Computed values

1. Ir2Te (P63/mmc): GGA-PBEsol bulk modulus B0 207 GPa